DFT results

Cd3SSeTe in I4mm was studied in PBEsol, where its cell volume per atom equals 23 Å3/atom.